First-principles data

At the rVV10 level, YHCl$_2$ (space group No. 194) shows a m$_e$* of 0.79 m0.